| crystal | case | method | remark | optical transition level for charge -1 → -2 above EV of 4H-SiC [eV] | ionic relaxation energy in charge state -2 after a vertical transition from charge state -1 [eV] | optical transition level for charge -2 → -1 above EV of 4H-SiC [eV] | ionic relaxation energy in charge state -1 after a vertical transition from charge state -2 [eV] | mass-weighted atomic displacement on charge capture or emission, ΔQ (-1/-2) [amu^½ Å] |
|---|---|---|---|---|---|---|---|---|
| V_Si near the 4H-SiC/SiO2 interface, SiO2 on both polar faces | depth 3.2 Å in 4H-SiC from interface 1, Si-face (0001) 4H-SiC/SiO2, 4-fold C-coordinated site | HSE | one site in one model; this method missed its lab check | 2.56 | 0.44 | 1.78 | 0.33 | 1.1 |